DFT results

| Formula | Case | Functional | Remark | Result |
|---|---|---|---|---|
| AlN(101̄0) with full OH coverage of the surface Al sites and full H coverage of the surface N sites (one per site) | reaction O-H* + Ti(NMe2)4 → O-Ti(NMe2)3* + HNMe2 (first ligand exchange), A = 0.93 nm² per surface cell | r²SCAN+rVV10 | other bonds change too | ZPE correction to the reaction energy, separated reactants → separated products 0.02 eV |
| clean InAs(110) slab | etch step COF2(g) → COF (on 1 As) + F (on 1 In) (COF2 breaking its C-F bond), surface area of 1.57 nm² per cell | RPBE//r²SCAN+rVV10 | not checked against measurements; a higher saddle may lie on the way; the path starts from an adduct; the saddle covers only a later part of the step; the saddle covers only part of the step | activation energy of the reverse reaction 1.32 eV |
| reaction Al(CH3)(Cp)* → Al(Cp)* + CH3* on Al-terminated Ni2Al3(10-11) | - | harmonic transition-state theory on optB88-vdW//rev-vdW-DF2 | the same calculation in rev-vdW-DF2 missed its lab check on barriers; the barrier may be too low, as DFT didn't follow the whole path | log10 of the forward rate constant in s⁻¹ at 200 °C 9.5; log10 of the forward rate constant in s⁻¹ at 300 °C 10.4; log10 of the forward rate constant in s⁻¹ at 400 °C 11.0; log10(k_rev/s⁻¹) at 300 °C, per site at unit coverages 5.7 |
| amorphous La₂Hf₂O₇ network | reaction La-O + H2O → La-OH + H-O of one molecule with one La-O bond, low-product bond of 2.5 Å, the attacked La in 7-fold O coordination, the leaving O linked to 2 Hf and 1 La at 105° and 108° to the bond | PBE0-D3(BJ) on r²SCAN+rVV10 geometries | a learned potential made the glass | calculated Γ-point band gap of the cell before the molecule is introduced 5.87 eV; calculated reactant-state energy gap of the cell at the Gamma point (molecule alongside) 6.04 eV |